Simulation summary

formula	symmetry	case	functional	remark	result
bixbyite yttrium oxide	-	Cl substitutional on O (Cl_O), net spin 0 μB at charge +1 and 1 μB at charge 0	DD-r2SCAN	from an extrapolated curve; such values missed their lab check	lattice relaxation energy in charge state 0, starting from the relaxed structure of charge state +1 1.32 eV; S_HR in charge state 0, from the geometry of charge state +1 33
SiH3N(CH3)2* → SiH2N(CH3)2* + H* on Co/Si-terminated CoSi(100) with 3.2 Me-amd per nm²	-	1.56 nm² cell, Me-amd: N,N'-dimethylacetamidinate	harmonic transition-state theory on r2SCAN+rVV10//rev-vdW-DF2	the same calculation in rev-vdW-DF2 missed its lab check on clean surfaces' barriers; the layer has a lower arrangement that the search missed; any barrier to entering the layer is left out; the slab's lower magnetic state isn't used; may be too fast, as any rise to the separated fragments isn't counted	log10 of the reactive sticking coefficient at 300 °C, neglecting site blocking by the layer -0.6
pristine (111) facet of Ni	-	ordered monolayer of the alkyne C14H26 (R-C≡CH → RCC* + ½ H2, R = dodecyl)	optB88-vdW on rev-vdW-DF2 geometries	not checked against measurements; a small difference, which magnifies errors	ΔE_rxn per additional molecule for a coverage change from 3.85 to 4.81 nm⁻² (exothermic if negative) -2.7 eV; ΔE_rxn per additional molecule for a coverage change from 4.81 to 5.50 nm⁻² (exothermic if negative) -3.2 eV
amorphous mixed oxide of indium, gallium and zinc in the atomic proportions 1:1:4	-	O atom (bonded to 1 In, 2 Ga and 1 Zn at 1.87 to 2.25 Å), defect-free, quenched sample 6	HSE06 on r2SCAN geometries	such values missed their lab check; a learned potential made the glass	nuclear quadrupole coupling constant C_Q of ¹⁷O 2.19 MHz
short-circuited asymmetric capacitor of tetragonal BaTiO3 (001) (P4mm) on SrRuO3(001) with SrO termination, topped by Pd(001)	-	17 cation planes thick, ending in TiO2, cubic perovskite SrRuO3 and fcc Pd strained to fit the film, abrupt single-domain model, polarized away from the top interface, reached by spontaneous reversal from the opposite polarity	TASK on r2SCAN+rVV10 geometries	the same calculation in HSE06 missed its lab check; sensitive to spin; a band edge is near the Fermi level in r2SCAN+rVV10, so carriers may spill into the film	electron Schottky barrier height with polarization pointing away from the interface 0.65 eV; electron SBH at the interface on the head side of the polarization vector 0.32 eV; p-type Schottky barrier with polarisation pointing away from the interface 1.97 eV; hole Schottky barrier height with polarization pointing toward the interface 2.30 eV
inward transport of O at the Al-terminated γ-TiAl(110) surface	-	indices of the four-atom cell, the most weakly bound atom of an adsorbed layer of 10.2 O atoms/nm² (7 per cell), with the others left on the surface, from its most stable site up to 2.15 Å deep to that 2.15 to 5 Å deep	BEEF-vdW on rescaled rev-vdW-DF2 geometries	not checked against measurements; metastable, as a structure with another adatom moved lies lower	overall energy barrier without zero-point correction 1.42 eV
o-phase Hf0.5Zr0.5O2 with W(001) top and bottom electrodes	-	N on O's site (1.8 Å into the orthorhombic Hf0.5Zr0.5O2 from the electrode's outer plane that the polarization points away from; nearest its centre are N at 0.0 Å, W at 1.9 Å and Zr at 2.1 Å) in a stack	PBEsol on r2SCAN geometries	atoms' shifts narrowly missed their lab check; one small model of the interface	initial-state W 4f BE with the defect minus that without it, for one atom 1.9 Å from the defect center 0.06 eV; defect-induced Zr 3d core-level binding energy shift (initial-state approximation, single atom at 2.1 Å from the defect centre, lower-valued of 2 groups there) -0.12 eV; defect-induced initial-state Zr 3d binding-energy shift for one atom 2.1 Å from the defect center (higher-valued of 2 site types at that distance) 0.22 eV; defect-induced O 1s core-level binding energy shift (initial-state approximation, single atom at 2.8 Å from the defect centre, lower-valued of 2 groups there) -0.06 eV; defect-induced initial-state O 1s binding-energy shift for one atom 2.8 Å from the defect center (higher-valued of 2 site types at that distance) 0.29 eV; initial-state O 1s BE with the defect minus that without it, for one atom 3.0 Å from the defect center -0.01 eV
bare (010) surface of NiSi (space group Pnma, b < a and b < c)	-	surface Ni atom (bonded to 4 Si, and to C and Zn of the adsorbate; 0.3 Å above the adsorbate-free surface's top heavy atom) beside intact adsorbed ZnEt2, coverage 0.44 per nm²	r2SCAN ΔSCF on r2SCAN+rVV10 geometries	its lab check passed, but had no case like this; the thin slab distorts; the surface is metastable, as it has a lower form; at best metastable, as a reacted form is lower	nickel 2p3/2 core-electron binding energy shift (ΔCEBE) from the same level in the substrate -0.66 eV; Ni 2p3/2 initial-state shift vs. the substrate line -0.60 eV; final-state relaxation term in BE(Ni 2p3/2) − BE(substrate Ni 2p3/2) -0.06 eV
a-Nb2O5	-	reaction Nb-O + H2 → Nb-H + H-O of one molecule with one Nb-O bond, at one 3.99 Å bond picked for a low transition state, with the attacked Nb bonded to 6 O, and the leaving O to 2 Nb at angles of 55° and 167° to the bond	r2SCAN on r2SCAN+rVV10 geometries	barely checked against measurements; a learned potential made the glass; other bonds change too; probably about 0.2 eV too low, to judge by coupled cluster on molecules; the search is unsure in glasses with a metal; reducing the cations instead may be far more favourable; the attacked bond doesn't fully break; counted from a lower form of the glass	energy of the transition state with respect to the separated reactants (free molecule and glass) 0.77 eV
amorphous Ru46W28N26 with one added Zn atom	-	relaxed from the largest voids, mean over sites	RPBE on r2SCAN geometries	not checked against measurements; a learned potential made the glass; the glass settled further at some sites; an estimate, as the glass settled further at some sites	incorporation energy with respect to bulk Zn 0.34 eV
Si3N4 with an overlayer of SiO2	-	N atom (bonded to 3 Si at 1.67 to 1.75 Å; bonded to the added Si; 6.4 Å into the amorphous Si3N4 from the other interface) at interstitial Si (charge +2; 6.8 Å into the amorphous Si3N4 from the interface) in a stack	HSE06 ΔSCF	atoms' shifts narrowly missed their lab check; one small model of the interface; includes a wider rearrangement of the stack; a bond of the stack has broken; not converged with the cell's size	E_B − ⟨E_B⟩ for N 1s (average taken inside the amorphous Si3N4 without the defect) 0.56 eV
rhombohedral perovskite lanthanum aluminate	-	Co substitutional on Al (Co_Al), net spin 2 μB at charge 0 and 3 μB at charge -1, in a metastable form at charge 0	r2SCAN + one-dimensional multiphonon theory with HSE06 coupling	a lower electronic state was found; such values missed their lab check badly, and real capture can be far faster	electron-capture cross section of the 0 charge state at 300 K, direct multiphonon process 2.3e-21 cm²
aqueous cleavage of the Hf-N bond of Hf(NH2)3-NHHf(NH2)3 (a cluster model of a nitrogen-rich nitride of Hf) by HF2⁻	-	3 further explicit waters, etchant at 1 mol/L, a path on which the metal first binds the new group	PBE0-D3(BJ)/SMD//B3LYP-D4	this method missed its lab check; includes the metal's uptake of water; the metal may hold too few waters; forms with a further bridge, which can be much lower, were left out	ΔG‡ of TS4 (H transfer) measured from the separated reactants at 25 °C -364.7 kJ/mol; Gibbs energy of the fourth intermediate relative to the separated reactants, with the bond whole and a new group other than water on the metal, 25 °C -378.9 kJ/mol; free-energy difference at 25 °C (fifth transition state, with Hf–N cleavage, minus separated reactants) -346.0 kJ/mol
wurtzite beryllium oxide	P6_3mc	La substitutional on Be (La_Be), charge +1, no free-carrier scattering, averaged over directions	HSE06 (partly with r2SCAN force constants) + T-matrix and Boltzmann transport	the same calculation in r2SCAN missed its lab check on dopants that give free carriers; the defect's scattering is probably a little low	300 K lattice thermal conductivity at a defect density of 1E17 cm-3 380 W/mK; κ_L at 300 K with 1 × 10¹⁸ defects/cm³ 364 W/mK; lattice thermal conductivity (LTC) with 1 × 10^19 defects/cm^3 at T = 300 K 292 W/mK; κ_latt(300 K) at a defect concentration of 1×10²⁰ cm⁻³ 119 W/mK; lattice thermal conductivity at 300 K for a defect concentration of 1 × 10²¹ cm⁻³ 23.8 W/mK
aqueous-phase hydrolysis of the Si-O linkage by water in the SiF3-OSiH3 cluster representing SiO2	-	no further explicit waters, etchant at 1 mol/L, associative path	r2SCAN-D4/SMD//B3LYP-D4	this method missed its lab check	ΔG of the reactant complex vs. separated reactants (25 °C) 10.9 kJ/mol; ΔG‡(TS1) vs. separated reactants (Si–O formation, 25 °C) 22.2 kJ/mol; Gibbs energy change from the separated reactants to the first intermediate (adduct) at 25 °C 17.8 kJ/mol; Gibbs free energy of the second transition state (H transfer) relative to the separated reactants at 25 °C 103.1 kJ/mol; Gibbs energy ΔG of the 2nd intermediate (addition complex) relative to the infinitely separated reactants at 25 °C 37.8 kJ/mol; Gibbs free energy of TS3 (Si-O bond cleavage) relative to the separated reactants at 25 °C 38.0 kJ/mol
gaseous SnF4(OH2)	-	name: aquatetrafluorotin	binary-encounter-Bethe (BEB) theory on G0W0 levels//ωB97X-D3(BJ)	not checked against measurements	σ_ion (total, electron impact, 15 eV) 0.0292 Å²; σ_ion (total, electron impact, 20 eV) 1.55 Å²; σ_ion (total, electron impact, 30 eV) 4.66 Å²; σ_ion (total, electron impact, 50 eV) 8.00 Å²; σ_ion (total, electron impact, 70 eV) 9.38 Å²; σ_ion (total, electron impact, 100 eV) 9.97 Å²
HCOOH(ads) → COOH(ads) + H(ads) on Ru(10-15) with 0.6 nm⁻² of preadsorbed para-cymene	-	1.69 nm² cell, cymene: p-cymene	r2SCAN+rVV10//rev-vdW-DF2	the same calculation in rev-vdW-DF2 missed its lab check on clean surfaces' barriers; the search may have missed a lower arrangement of the layer; any barrier to entering the layer is left out	transition-state energy referenced to the vapor-phase reactant -1.21 eV
gas-phase protolysis of dicarbonyl(cyclopentadienyl)rhodium(I) with CH3SH to Rh(CH3S)(CO)2 + CpH	-	-	transition-state theory with Eckart tunneling on ωB97M-V//ωB97X-D3(BJ)	this method missed its lab check on rates; part of the path wasn't followed, so the barrier may be higher	log₁₀ of the second-order rate constant (cm³ molecule⁻¹ s⁻¹) in the infinite-pressure limit at 100 °C -26.3; log₁₀ of the second-order rate constant (cm³ molecule⁻¹ s⁻¹) in the infinite-pressure limit at 200 °C -23.9; log₁₀ of the second-order rate constant (cm³ molecule⁻¹ s⁻¹) in the infinite-pressure limit at 300 °C -22.3; log₁₀ of the second-order rate constant (cm³ molecule⁻¹ s⁻¹) in the infinite-pressure limit at 400 °C -21.1
protolytic ligand substitution of Al(CH3)3(g) with (CH3)2NNH2(g) that produces Al(CH3N(CH3)NH)(CH3)2(g) and releases CH4(g)	-	-	transition-state theory with Eckart tunneling on ωB97M-V//ωB97X-D3(BJ)	this method missed its lab check on rates	log₁₀ of the second-order rate constant (cm³ molecule⁻¹ s⁻¹) in the infinite-pressure limit at 100 °C -16.9; log₁₀ of the second-order rate constant (cm³ molecule⁻¹ s⁻¹) in the infinite-pressure limit at 200 °C -16.6; log₁₀ of the second-order rate constant (cm³ molecule⁻¹ s⁻¹) in the infinite-pressure limit at 300 °C -16.3; log₁₀ of the second-order rate constant (cm³ molecule⁻¹ s⁻¹) in the infinite-pressure limit at 400 °C -16.0
intermediate in the aqueous cleavage of the Si-C bond of Si(OSiH3)2(OH)-CH3 (a cluster model of a low-k organosilicate) by water (helped by ethylenediamine)	-	3 further explicit waters, etchant at 1 mol/L, associative path; at this point: adduct	B3LYP-D4/C-PCM	-	length of the Si–C bond to the leaving group 1.883 Å
gaseous GaMe2(OEt)	-	name: ethoxodimethylgallium	binary-encounter-Bethe (BEB) theory on Hartree-Fock orbitals with an ωB97M-V threshold	not checked against measurements	σ_ion (total, electron impact, 10 eV) 0.0412 Å²
4H-SiC/SiO2 heterostructure formed on the polar faces	-	O atom (bonded to 2 Si at 1.63 to 1.66 Å with an angle of 164°; 3.5 Å from the defect's centre; 1.0 Å into the amorphous SiO2 from the interface at the Si face (0001) of 4H-SiC) at an O vacancy with added F (charge 0; spin moment 1 μB; 1.0 Å into the amorphous SiO2 from the interface at the Si face (0001) of 4H-SiC) in a stack	r2SCAN ΔSCF on HSE06 geometries	atoms' shifts narrowly missed their lab check; one small model of the interface; the mean of any spin-split line	E_B − ⟨E_B⟩ for O 1s (average taken inside the amorphous SiO2 without the defect) -0.45 eV
silicon-rich amorphous SiN:H containing 13 at.% hydrogen (modeled as Si52N56H16)	-	one He atom, at one cell's bottleneck, in a ring of 4 Si and 4 N atoms, centred 1.87 Å from the nearest atom of the undisturbed glass, closest contact He to N 2.01 Å	r2SCAN+rVV10	not checked against measurements; the glass is a bond-switching model	permeation activation energy E_P (maximum along the most favorable pathway through the glass, measured from the free gas) 2.07 eV; diffusion barrier (highest point on the lowest-barrier path through the glass, relative to the lowest-energy site) 2.12 eV; ZPE correction to the activation energy of permeation 0.10 eV
orthorhombic dinickel silicide (Ni2Si)	Pnma	dissolved Li, rich limits set by the pure elements or spontaneous vacancies, ignoring other compounds	optB86b-vdW on r2SCAN geometries	the same calculation in r2SCAN missed its lab check	activation energy for Ni-vacancy-mediated diffusion at equilibrium under Ni-rich conditions, referenced to the most stable site 3.48 eV; Q (V_Ni mechanism, equilibrium, Si-rich, from the most stable site) 1.56 eV